{"compound": "a-InGaZnO4 obtained at a quenching rate of 3 K ps⁻¹", "system": "Ga atom (bonded to 5 O; 3.71 Å from the defect) at interstitial H (charge -1; as H on metal; nearest metals Zn at 1.6 Å, In at 1.8 Å, In at 3.4 Å, In at 3.4 Å and Zn at 3.4 Å)", "method": "LAK on r2SCAN geometries", "remark": "such values missed their lab check; a learned potential made the glass; usually not the lowest form at this charge; includes a lasting rearrangement of the glass", "C_Q(⁷¹Ga) [MHz]": -16.7}
{"compound": "amorphous phase of In-Ga-Zn-O with 1:2:1 cation stoichiometry", "system": "Ga atom (bonded to 5 O at 1.85 to 2.13 Å), quenched structure 4, no defects", "method": "LAK on r2SCAN geometries", "remark": "such values missed their lab check; a learned potential made the glass", "C_Q(⁷¹Ga) [MHz]": 21.8}
{"compound": "amorphous indium-gallium oxide (1:5 In:Ga)", "system": "Ga atom (bonded to 4 O; 3.94 Å from the defect) at an O vacancy holding one H (charge +1; as H on metal; the missing O was bonded to 1 In and 3 Ga; nearest metals Ga at 2.0 Å, In at 2.3 Å, Ga at 2.4 Å, Ga at 2.9 Å and In at 3.6 Å)", "method": "HSE06 on r2SCAN geometries", "remark": "such values missed their lab check; a learned potential made the glass", "C_Q(⁷¹Ga) [MHz]": 25.4}
{"compound": "amorphous Ga-Zn oxide (Ga:Zn = 1:1)", "system": "Ga atom (bonded to 4 O at 1.85 to 1.94 Å), defect-free, quenched sample 1", "method": "LAK on r2SCAN geometries", "remark": "such values missed their lab check; a learned potential made the glass", "C_Q(⁷¹Ga) [MHz]": 20.2}
{"compound": "amorphous In-Ga oxide (In:Ga = 1:2)", "system": "Ga atom (bonded to 4 O at 1.81 to 1.90 Å) (the lower in coupling of 2 such), defect-free, quenched sample 1", "method": "LAK on r2SCAN geometries", "remark": "such values missed their lab check; a learned potential made the glass; the sign means little, as η is near 1", "C_Q(⁷¹Ga) [MHz]": -15.8}
{"compound": "amorphous phase of In-Ga-Zn-O with 4:2:3 cation stoichiometry", "system": "Ga atom (bonded to 5 O at 1.87 to 2.00 Å), quenched structure 1, no defects", "method": "HSE06 on r2SCAN geometries", "remark": "such values missed their lab check; a learned potential made the glass", "C_Q(⁷¹Ga) [MHz]": 13.6}
{"compound": "amorphous indium-gallium oxide (1:1 In:Ga)", "system": "Ga atom (bonded to 4 O at 1.84 to 1.91 Å), quenched structure 2, no defects", "method": "LAK on r2SCAN geometries", "remark": "such values missed their lab check; a learned potential made the glass", "C_Q(⁷¹Ga) [MHz]": 12.5}
{"compound": "amorphous Ga-Zn oxide (Ga:Zn = 1:2)", "system": "Ga atom (with a share of the trapped electrons; neighbours O at 1.89, 1.94 and 1.97 Å; nearest metal Zn at 2.36 Å; 2.51 Å from the defect) at interstitial H (charge -1; as a hydroxyl; nearest metals Ga at 2.3 Å, Ga at 2.5 Å, Ga at 2.6 Å, Zn at 3.1 Å and Zn at 3.1 Å)", "method": "LAK on r2SCAN geometries", "remark": "such values missed their lab check; a learned potential made the glass; metals trap two of the electrons, and in HSE06 such forms are almost never as stable as charge +1", "C_Q(⁷¹Ga) [MHz]": -26.3, "EFG tensor asymmetry": 0.32}
{"compound": "amorphous phase of In-Ga-Zn-O with 1:3:2 cation stoichiometry", "system": "Ga atom (bonded to 4 O; to 5 O without the defect; 3.41 Å from the defect) at interstitial H (charge -1; as a hydroxyl; nearest metals Ga at 2.4 Å, Zn at 2.5 Å, In at 3.1 Å, Ga at 3.4 Å and Zn at 3.7 Å)", "method": "r2SCAN meta-GGA", "remark": "such values missed their lab check; a learned potential made the glass; it may ionize in a larger cell; metals trap two of the electrons, and in HSE06 such forms are almost never as stable as charge +1", "C_Q(⁷¹Ga) [MHz]": -20.1, "EFG tensor asymmetry": 0.17}
{"compound": "amorphous form of Ga2O3", "system": "Ga atom (bonded to 5 O; 3.98 Å from the defect) at interstitial H (charge -1; as a hydroxyl; nearest metals Ga at 2.4 Å, Ga at 2.7 Å, Ga at 3.6 Å, Ga at 3.7 Å and Ga at 3.7 Å)", "method": "HSE06 on r2SCAN geometries", "remark": "such values missed their lab check; a learned potential made the glass; metals trap two of the electrons, and in HSE06 such forms are almost never as stable as charge +1", "C_Q(⁷¹Ga) [MHz]": 17.0}
{"compound": "amorphous In-Ga oxide (In:Ga = 3:1)", "system": "Ga atom (bonded to 5 O; to 4 O without the defect; 3.88 Å from the defect) at an O vacancy (charge +2; the missing O was bonded to 3 In and 1 Ga; nearest metals Ga at 1.9 Å, In at 2.3 Å, In at 2.5 Å, In at 2.5 Å and In at 3.4 Å)", "method": "HSE06 on r2SCAN geometries", "remark": "such values missed their lab check; a learned potential made the glass; includes a lasting rearrangement of the glass", "C_Q(⁷¹Ga) [MHz]": -26.3}
{"compound": "amorphous phase of In-Ga-Zn-O with 1:1:2 cation stoichiometry", "system": "Ga atom (bonded to 4 O at 1.79 to 1.87 Å), quenched structure 6, no defects", "method": "HSE06 on r2SCAN geometries", "remark": "such values missed their lab check; a learned potential made the glass", "C_Q(⁷¹Ga) [MHz]": -17.7}
{"compound": "amorphous gallium-zinc oxide (2:1 Ga:Zn)", "system": "Ga atom (bonded to 4 O; 3.17 Å from the defect) at an O vacancy (charge +2; the missing O was bonded to 2 Ga and 1 Zn; nearest metals Zn at 2.6 Å, Ga at 2.9 Å, Ga at 3.0 Å, Ga at 3.1 Å and Ga at 3.2 Å)", "method": "LAK on r2SCAN geometries", "remark": "such values missed their lab check; a learned potential made the glass", "C_Q(⁷¹Ga) [MHz]": 14.4}
{"compound": "amorphous phase of In-Ga-Zn-O with 2:2:1 cation stoichiometry", "system": "Ga atom (bonded to 4 O; 3.86 Å from the defect) at interstitial H (charge +1; as a hydroxyl; nearest metals Ga at 2.4 Å, In at 2.5 Å, Ga at 2.7 Å, Ga at 2.8 Å and In at 3.2 Å)", "method": "LAK on r2SCAN geometries", "remark": "such values missed their lab check; a learned potential made the glass", "C_Q(⁷¹Ga) [MHz]": 18.3}
{"compound": "amorphous phase of In-Ga-Zn-O with 10:1:1 cation stoichiometry", "system": "Ga atom (bonded to 5 O at 1.83 to 2.11 Å), quenched structure 2, no defects", "method": "r2SCAN with semicore states", "remark": "such values missed their lab check; a learned potential made the glass", "C_Q(⁷¹Ga) [MHz]": 17.5}
{"compound": "amorphous phase of In-Ga-Zn-O with 1:4:1 cation stoichiometry", "system": "Ga atom (neighbours O at 1.86, 1.90, 1.94 and 2.10 Å; H at 1.67 Å; nearest metal Ga at 2.99 Å; 1.67 Å from the defect) at an O vacancy holding two H (charge +2; as one H on metal and a hydroxyl; the missing O was bonded to 1 In and 2 Ga; nearest metals Ga at 1.6 Å, Ga at 2.0 Å, In at 2.6 Å, Ga at 3.2 Å and Ga at 3.3 Å)", "method": "r2SCAN meta-GGA", "remark": "such values missed their lab check; a learned potential made the glass", "C_Q(⁷¹Ga) [MHz]": -16.0, "EFG tensor asymmetry": 0.40}
{"compound": "amorphous phase of In-Ga-Zn-O with 2:1:1 cation stoichiometry", "system": "Ga atom (neighbours O at 1.82, 1.83, 1.85 and 1.98 Å; nearest metal In at 3.09 Å; 2.33 Å from the defect) at interstitial H (charge +1; as a hydroxyl; nearest metals Ga at 2.3 Å, Zn at 2.5 Å, In at 2.7 Å, Ga at 2.7 Å and Zn at 2.8 Å)", "method": "r2SCAN meta-GGA", "remark": "such values missed their lab check; a learned potential made the glass", "C_Q(⁷¹Ga) [MHz]": 25.4, "EFG tensor asymmetry": 0.22}
{"compound": "amorphous phase of In-Ga-Zn-O with 5:1:3 cation stoichiometry", "system": "Ga atom (bonded to 4 O at 1.83 to 1.88 Å), quenched structure 3, no defects", "method": "LAK on r2SCAN geometries", "remark": "such values missed their lab check; a learned potential made the glass", "C_Q(⁷¹Ga) [MHz]": 6.2}
{"compound": "amorphous In-Ga-Zn oxide (In:Ga:Zn = 2:3:1)", "system": "Ga atom (bonded to 5 O; 3.81 Å from the defect) at interstitial H (charge +1; as a hydroxyl; nearest metals Ga at 2.4 Å, Ga at 2.7 Å, In at 2.7 Å, Zn at 2.8 Å and Ga at 2.9 Å)", "method": "HSE06 on r2SCAN geometries", "remark": "such values missed their lab check; a learned potential made the glass", "C_Q(⁷¹Ga) [MHz]": -9.0}
{"compound": "amorphous phase of In-Ga-Zn-O with 2:1:2 cation stoichiometry", "system": "Ga atom (bonded to 5 O; 3.86 Å from the defect) at an O vacancy holding one H (charge +1; as H on metal; the missing O was bonded to 2 In and 2 Zn; nearest metals Zn at 1.8 Å, Zn at 1.9 Å, In at 2.2 Å, In at 2.6 Å and Ga at 3.4 Å)", "method": "r2SCAN meta-GGA", "remark": "such values missed their lab check; a learned potential made the glass", "C_Q(⁷¹Ga) [MHz]": 11.7, "EFG tensor asymmetry": 0.67}